Simulation summary

r2SCAN+rVV10//rev-vdW-DF2 gives the reaction RhCp(CO)2* → RhCp(CO)* + CO* on Rh(111) precovered with 5.7 CO per nm² (1.57 nm² cell) (remark: the same calculation in rev-vdW-DF2 missed its lab check on clean surfaces' barriers; the slab's lower magnetic state isn't used) an activation barrier from the adsorbed reactant of 0.00 eV and an energy of the transition state relative to the gas-phase reactant of -3.92 eV.
HSE06-D3(BJ) on r2SCAN+rVV10 geometries gives parallel AbC BcA-stacked bilayer ZnI₂ (CdI₂-type) (stacking listed bottom to top, anions in uppercase) (remark: not checked against measurements; sensitive to the layer spacing, which this method didn't relax) an energy relative to AbC AbC stacking of 4.71 meV per unit cell.
ωB97M-V//r2SCAN+rVV10 predicts that the etch step (*N)2(*NH)Si(NH2) + HCl(g) → (*N)2(*NH)SiCl + NH3(g) (HCl replacing NH2) on β-Si3N4(0001) with 6.0 NH2 and 6.0 NH per nm² (1.50 nm² cell) (remark: not checked against measurements; a proton is already shared or passed in the adsorbed state) has an adsorption energy before reaction (negative if bound) of -0.97 eV.
r²SCAN predicts that an O atom (bonded to 2 In and 2 Zn; 2.73 Å from the defect) at an O vacancy with one H 2.5 Å away (charge -1; as H on metal; the missing O was bonded to 1 In and 3 Zn; the metals nearest to the vacant site are In at 1.6 Å, Zn at 1.8 Å, Zn at 1.8 Å, Zn at 2.1 Å and In at 3.4 Å) in amorphous In-Zn oxide (In:Zn = 1:2) (remark: such values missed their lab check; a learned potential made the glass; it may ionize in a larger cell; metals trap two of the electrons, and in HSE06 such forms are almost never as stable as charge +1) has a quadrupole coupling C_Q of ¹⁷O of 1.93 MHz and a field-gradient asymmetry η of 0.75.
optB88-vdW//rev-vdW-DF2 gives adsorbed TaBr₅ on Al-terminated Al₃Ta(110) carrying 17.9 pre-adsorbed Ta per nm² (lateral cell area: 1.4 nm²) (remark: the same calculation in rev-vdW-DF2 missed its lab check on clean surfaces; an adsorbed state may be short-lived; it may split as it lands) an adsorption energy (negative if bound) of -7.03 eV and a change in adsorption energy from the clean surface (positive if weaker) of -4.66 eV.
r²SCAN gives C on Si's site with added F near the interface of nitrided SiO2 on the polar faces of 4H-SiC (5.8 Å into the 4H-SiC from interface 1, the Si face, (0001), of 4H-SiC against nitrided SiO2) (remark: one site in one model; not checked against measurements) a binding energy (positive if bound) relative to a free F atom (charge +1 before and after) of 1.54 eV, a binding energy (positive if bound) relative to a free F atom (charge 0 before and after) of -0.36 eV, a binding energy (positive if bound) relative to a free F atom (charge -1 before and after) of 1.30 eV, a binding energy (positive if bound) relative to a free F atom (Fermi level at the VBM of 4H-SiC) of 1.26 eV, a binding energy (positive if bound) relative to a free F atom (Fermi level at mid-gap of 4H-SiC) of -0.04 eV and a binding energy (positive if bound) relative to a free F atom (Fermi level at the CBM of 4H-SiC) of 0.95 eV.
r2SCAN on r2SCAN+rVV10 geometries gives the reaction Si-O + NH3 → Si-NH2 + H-O of one molecule with one Si-O bond in non-crystalline La₂Si₂O₇ (at one 1.62 Å bond chosen for a low-energy saddle point, where the Si under attack has 4 O neighbours and the leaving O has 1 Si and 2 La, its other bonds lying at 85° and 125° to this one) (remark: barely checked against measurements; a learned potential made the glass; other bonds change too; probably about 0.2 eV too low, to judge by coupled cluster on molecules; the search is unsure in glasses with a metal; the highest of 3 saddles; includes the molecule's move from another atom, where it may react more easily; a higher saddle may lie on the way) an activation barrier (from the molecule's lowest state beside the bond) of 1.56 eV.
r2SCAN on HSE06 geometries gives a defect pair of a beryllium dopant on an aluminum site and a zinc dopant on an aluminum site in wurtzite aluminum nitride in P6₃mc, no. 186 (charge -1, spin 1/2, about Cs symmetry, nucleus: N with 3 Al at 1.85 to 1.88 Å and 1 Zn at 1.98 Å, 3.36 Å from the atom with the most spin, mean of 2 alike) a quadrupole coupling eQVzz/h of ¹⁴N of 0.89 MHz and a net spin on the atom (in its Voronoi cell) of 0.042 electrons.
GGA-PBEsol gives ScN in Fm-3m (in tension along [111], other stresses relaxed) (remark: the same calculation in r2SCAN missed its lab check; in r2SCAN an instability sets in before the peak) an ideal tensile strength (first peak of the true stress) of 89.0 GPa.
r²SCAN gives a Ga atom (bonded to 4 O; 3.02 Å from the defect) at interstitial H (charge +1; as a hydroxyl; nearest metals Ga at 2.3 Å, Ga at 2.4 Å, Ga at 2.7 Å, Ga at 3.0 Å and Ga at 3.0 Å) in amorphous oxide with a metal composition of In:Ga:Zn = 1:4:1 (remark: such values missed their lab check; a learned potential made the glass) a quadrupole coupling C_Q of ⁷¹Ga of 12.0 MHz and a field-gradient asymmetry η of 0.73.
optB88-vdW on rev-vdW-DF2 geometries predicts that an ordered monolayer of the carboxylic acid C8H8O2 (R-COOH → RCOO* + ½ H2, R = benzyl) on bare RuAl(110) surface (remark: this kind of calculation missed its lab check; r2SCAN+rVV10's magnetism here may be an artefact; at one density or more, a ring has leant over, and binds through its carbons) has a packing density with the lowest energy per molecule (out of 3.19 and 3.99) of 3.99 molecules/nm².
RPBE//rev-vdW-DF2 predicts that the decomposition of SiH₂I₂* to SiH₂I* + I* over silicon-terminated NiSi₂(111) with preadsorbed nickel (15.6 atoms/nm²) (lateral cell area: 1.15 nm²) has a reverse activation barrier from the separately adsorbed products of 0.84 eV and an energy of the transition state relative to the gas-phase reactant of -1.23 eV.
r2SCAN ΔSCF gives an O atom (bonded to 2 W at 1.99 to 2.11 Å and 1 Hf at 2.04 Å; 2.9 Å from the defect's centre; 1.3 Å outside the electrode's outer plane that the polarization points away from) at N on O's site (1.3 Å outside the electrode's outer plane that the polarization points away from) in a stack of W(001)/o-Hf₀.₅Zr₀.₅O₂/W(001) heterostructure with excess O at an areal density of 6.0 nm⁻² (remark: atoms' shifts narrowly missed their lab check; one small model of the interface; the stack has a lower, rebuilt form; the oxide's binding energies are probably too high) a core-level O 1s binding energy (from the Fermi level, calibrated to one measured line) of 530.08 eV.
RPBE on r2SCAN geometries gives niobium impurity atoms dissolved in titanium monocarbide in Fm-3m, no. 225 (rich limits from the elemental reference phases or the onset of spontaneous vacancy formation, neglecting secondary compound phases) (remark: not checked against measurements) an equilibrium activation energy of diffusion as an interstitial, from its most stable site (Ti-rich) of 11.33 eV and an equilibrium activation energy of diffusion as an interstitial, from its most stable site (C-rich) of 11.83 eV.
binary-encounter-Bethe (BEB) theory on G0W0 levels//ωB97X-D3(BJ) predicts that gaseous InBr2I (name: dibromoiodoindium) (remark: not checked against measurements) has a total electron-impact ionization cross section at 12 eV of 1.11 Å², a total electron-impact ionization cross section at 15 eV of 4.41 Å², a total electron-impact ionization cross section at 20 eV of 8.88 Å², a total electron-impact ionization cross section at 30 eV of 14.0 Å², a total electron-impact ionization cross section at 50 eV of 17.3 Å² and a total electron-impact ionization cross section at 70 eV of 17.4 Å².
ωB97M-V//r2SCAN+rVV10 predicts that the reaction SiH2Cl2(g) + NH2* → NH(SiH2Cl)* + HCl(g) (exchange with a surface group; the two bonds swap partners) at a surface In atom on otherwise H-terminated InN(0001) (fractional H surface coverage 0.75, In-H at a neighbouring site, slab supercell with 1.30 nm² surface area per side) (remark: not checked against measurements; the surface rearranged as it relaxed) has an adsorption energy before reaction (negative if bound) of -0.77 eV, a reaction energy (from the separated reactants to the separated products) of -0.12 eV, a reaction energy (from the separated reactants to the adsorbed products, before desorption) of -0.17 eV and a desorption energy of the gaseous product of 0.05 eV.
r2SCAN on rescaled PBEsol geometries gives a free-standing 0.87 nm diameter [110] nanowire of Ni in Fm-3m (14 atoms per repeat, 300 K, current along the wire) (remark: not checked against measurements) a ballistic conductance (Fermi level shifted by -0.2 eV) of 11.6 G₀, a ballistic conductance (Fermi level shifted by -0.1 eV) of 11.2 G₀, a ballistic conductance (Fermi level shifted by +0.1 eV) of 12.8 G₀ and a ballistic conductance (Fermi level shifted by +0.2 eV) of 13.0 G₀.
r²SCAN predicts that the C-decorated Σ9 (114)[1-10] symmetric tilt grain boundary in fcc Ir (interstitial site, solute coverage 3.19 atoms/nm²) (remark: a lower structure may exist) has a shortest C-Ir distance of 1.97 Å, a Bader charge of the C solute of -0.55 e and an expansion normal to the boundary, relative to the clean one of 0.16 Å.
HSE06 ΔSCF predicts that a Si atom (bonded to 1 H at 1.68 Å and 4 Si at 2.35 to 2.51 Å; bonded to the added H; 7.8 Å into the Si from the other interface) at interstitial H (charge -1; 8.8 Å into the Si from the interface) in a stack of SiO₂ on Si(001) with 1.5% biaxial tension (remark: atoms' shifts narrowly missed their lab check; one small model of the interface; the frozen core made Si's shifts 12% too large in test molecules) has a core-level Si 2p binding-energy shift (relative to the mean line inside the Si without the defect) of -0.49 eV.
binary-encounter-Bethe (BEB) theory on G0W0 levels//ωB97X-D3(BJ) predicts that gaseous InH3(AsH3) (name: (arsine)trihydridoindium) (remark: this method missed its lab check) has a peak total electron-impact ionization cross section of 11.1 Å².
r²SCAN predicts that an O atom (bonded to 1 In and 3 Ga; 3.13 Å from the defect) at interstitial H (charge +1; as a hydroxyl; nearest metals Ga at 2.4 Å, Ga at 2.5 Å, Ga at 2.5 Å, Zn at 2.6 Å and In at 3.1 Å) in amorphous oxide with a metal composition of In:Ga:Zn = 1:3:2 (remark: such values missed their lab check; a learned potential made the glass; the sign means little, as η is near 1) has a quadrupole coupling C_Q of ¹⁷O of -2.06 MHz and a field-gradient asymmetry η of 0.90.
PW6B95-D3(BJ)//ωB97X-D3(BJ) gives the reactant complex (RC) of the protolysis Rh(NH₂)₃F₃(g) + NH₃(g) → Rh(NH₂)₄F₂(g) + HF(g) (spin-1/2 state) (remark: not checked against measurements; spin-contaminated) an enthalpy at 298 K relative to the separated reactants of -47.9 kJ/mol.
HSE gives Si_W–V_S complex in free-standing monolayer 2H-WS₂ (remark: a lower bound, as the guest's own compounds aren't counted; not checked against measurements) a formation energy when neutral (W-rich, with Si from diamond-structure Si) of 4.32 eV and a formation energy when neutral (S-rich, with Si from diamond-structure Si) of 2.95 eV.
PBEsol at r2SCAN's lattice gives Ca on Ga's site next to interstitial Be in wurtzite GaN in P63mc (charge +1, C1 but nearly Cs symmetry, local vibrational mode: the 3rd highest of 9 found about its light atoms, mostly of atoms other than the defect's Be) (remark: further local modes may be missing; may lie within the host's longitudinal optical band) a harmonic wavenumber of 731 cm-1.
PBEsol on HSE06 geometries predicts that a defect pair of a titanium dopant on a hafnium site and a missing oxygen atom in polar orthorhombic hafnium dioxide in Pca2₁, no. 29 (charge +1, spin 1/2, on the O site with 4 Hf at a mean 2.18 Å, about C1 symmetry, nucleus: Ti with 6 O at 1.91 to 2.30 Å, part of the defect and with the most spin) (remark: not checked against measurements; the electron may be partly the host's own) has a quadrupole coupling eQVzz/h of ⁴⁷Ti of -9.99 MHz.
r2SCAN ΔSCF on r2SCAN+rVV10 geometries predicts that a Cl atom (bonded to B) of intact adsorbed BCl3 on bare amorphous Al2O3 (coverage 0.90 per nm²) (remark: its lab check passed, but had no case like this; one small patch, and a learned potential made the glass; at best metastable, as a reacted form is lower; a bond of the surface opens) has a core-level Cl 2p3/2 binding energy (from the vacuum level of the adsorbate-free surface, calibrated to one measured line) of 205.19 eV.
r2SCAN+rVV10 on rescaled r2SCAN geometries gives iodine in an interstitial position in aluminum in Fm-3m, no. 225 (I on the Al site with the host atom pushed off it, p(HI) = p(H₂) = 1 bar, assuming no compound formation) (remark: not checked against measurements; the small cell strains the interstitial, raising its energy) a log10 of the solubility in I atoms per host atom (100 °C) of -90.7, a log10 of the solubility in I atoms per host atom (400 °C) of -52.0 and a log10 of the solubility in I atoms per host atom (800 °C) of -33.9.
GGA-PBEsol gives the Ba₅Ti₄O₁₃ member of the Ruddlesden-Popper homologous series (stress-free, space group Fmm2, the ideal Ruddlesden-Popper cell's axes a ≤ b) (remark: the same calculation in PBEsol on the r2SCAN+rVV10 structure missed its lab check) an optical permittivity along a of 5.69, an optical permittivity along b of 5.69 and an optical permittivity along c of 5.79.
DD-PBE0 on HSE06 geometries gives a defect pair of an aluminum dopant on a silicon site and a chlorine dopant on a carbon site in 4H-silicon carbide (4H polytype, charge +1, spin 1/2, on the hexagonal site of C and the hexagonal site of Si, about Cs symmetry, nucleus: C with 4 Si at 1.88 to 1.89 Å, 4.39 Å from the atom with the most spin) an isotropic ¹³C hyperfine coupling a of 22.6 MHz, an axial ¹³C hyperfine coupling b (A∥ = a + 2b) of 1.40 MHz and a net spin on the atom (in its Voronoi cell) of 0.015 electrons.
PBEsol ΔSCF on r2SCAN+rVV10 geometries predicts that a surface O atom (bonded to 3 Ti, and to Ti of the adsorbate; level with the adsorbate-free surface's top heavy atom; one of 3 alike) beside the adsorbed product of the step O-H* + TiCl4 → O-TiCl3* + HCl on fully oxygen-covered TiN(111), with the O adatoms extending the N sublattice and a third of them carrying H (adsorbate coverage of 1.08 per nm²) (remark: its lab check passed, but had no case like this; an idealized termination; the product may have lower forms) has a core-level O 1s binding energy (from the Fermi level, calibrated to one measured line) of 530.68 eV.
r²SCAN gives O-substituted GaAlAs₂ (P-4m2, 6.25% of the As sublattice, dopant concentration 1.4×10²¹ cm⁻³) (ordered alloy, periodic array of neutral dopants, at the undoped r2SCAN lattice, site symmetry mm2, no spin-orbit coupling) (remark: not checked against measurements; another form is close in energy, and other methods may prefer it; one dopant per cell can't show mixed charge states) a number of free carriers per dopant in the host's bands of 0.00.
ωB97X-V predicts that the association complex formed by WOF₄ and Al(CH₃)₂Cl in the gas phase before they exchange ligands to yield WOClF₃ and Al(CH₃)₂F (total electron spin 0) has a W-F distance (bond that the reaction breaks) of 1.85 Å, a W-F Mayer bond order (bond that the reaction breaks) of 1.07, a Al-Cl distance (bond that the reaction breaks) of 2.36 Å, a Al-Cl Mayer bond order (bond that the reaction breaks) of 0.52, a W-Cl distance (bond that the reaction forms) of 2.51 Å and a W-Cl Mayer bond order (bond that the reaction forms) of 0.65.